Simulation summary

Formula	Symmetry	Case	Functional	Remark	Result
Mg3O8V2	Cmce	-	r2SCAN+rVV10	-	shear modulus 72 GPa; Young's modulus 180 GPa
Y5Ni2Sb	I4/mcm	interstitial H	r²SCAN	in a cell of 16 atoms	binding energy of one added H atom 1.10 eV; volume that one added H atom takes up 0.8 Å³
CaBeSi2C3	P63/mmc	-	r²SCAN	-	binding energy of a hydrogen-like donor 22.1 meV; orbital radius of a hydrogen-like donor 17.4 Å; static permittivity that screens a point charge 18.2
Ba2In2O5	Ima2	(310) surface	r²SCAN	may be polar	surface energy 1.08 J/m²